At the PBEsol level, a (100) slab of Ti4NO in I41md, #109 (slab thickness = 10.4 Å) shows a mean density of states in a window of roughly ±0.2 eV centred on E_F of 0.799 states/eV per atom.
According to PBEsol, the (110) surface of TiCo3Al2 in P4/mmm (8.2 Å film) has a mean density of states in a window of roughly ±0.2 eV centred on E_F of 0.596 states/eV per atom and a maximum site-projected spin moment of 0.000 μ_B.
At the rMS-RPBEl level, the (001) surface of Pd5AuAl6 in P2/m (19.5 Å film) shows a mean density of states in a window of roughly ±0.2 eV centred on E_F of 0.314 states/eV per atom.
At the LDA level, a (100) slab of Au3Al2 in Pnma, #62 (slab thickness = 6.0 Å) shows a mean density of states in a window of roughly ±0.2 eV centred on E_F of 0.370 states/eV per atom.
At the r2SCAN level, Y4C2Te in R-3m, #166 shows a mean density of states in a window of roughly ±0.2 eV centred on E_F of 0.463 states/eV per atom.
According to HSE06, the (110) surface of Zr4Al in I4/m (14.9 Å film) has a mean density of states in a window of roughly ±0.2 eV centred on E_F of 0.999 states/eV per atom.
According to r2SCAN, a (110) slab of ScHfIr2 in P4/mmm, #123 (slab thickness = 6.6 Å) has a mean density of states in a window of roughly ±0.2 eV centred on E_F of 0.596 states/eV per atom.
At the HSE06 level, a (010) slab of Rh2CuAl8 in C2/m, #12 (slab thickness = 6.8 Å) shows a mean density of states in a window of roughly ±0.2 eV centred on E_F of 0.358 states/eV per atom.
According to LDA, a (001) slab of VMo4 in C2/m, #12 (slab thickness = 10.7 Å) has a mean density of states in a window of roughly ±0.2 eV centred on E_F of 0.779 states/eV per atom.
At the r²SCAN+D3(BJ) level, a 2D form of NbMoS3Se in Pm, #6 (thickness of 2 layers) shows a mean density of states in a window of roughly ±0.2 eV centred on E_F of 0.524 states/eV per atom.
At the r2SCAN level, a (11-20) slab of LaCrAs2 in R-3m, #166 (slab thickness = 6.0 Å) shows a mean density of states in a window of roughly ±0.2 eV centred on E_F of 0.504 states/eV per atom, an electron spin polarization in an energy window around E_F of 56.17 % and a maximum site-projected spin moment of 3.517 μ_B.
According to r2SCAN, a (11-20) slab of CaPtAl2 in R3m, #160 (slab thickness = 6.5 Å) has a mean density of states in a window of roughly ±0.2 eV centred on E_F of 0.573 states/eV per atom.
According to LDA, a (100) slab of Ca3Zn in Pnma, #62 (slab thickness = 11.8 Å) has a mean density of states in a window of roughly ±0.2 eV centred on E_F of 1.030 states/eV per atom.
At the HSE06 level, BaNiZnAs2 in I-4m2, #119 shows a mean density of states in a window of roughly ±0.2 eV centred on E_F of 0.452 states/eV per atom.
At the HSE06 level, the (110) surface of MgAu7Al2 in I4/mmm (8.5 Å film) shows a mean density of states in a window of roughly ±0.2 eV centred on E_F of 0.244 states/eV per atom.
At the LDA level, a (110) slab of TaNb2Mo3 in P4/mmm, #123 (slab thickness = 6.8 Å) shows a mean density of states in a window of roughly ±0.2 eV centred on E_F of 1.151 states/eV per atom.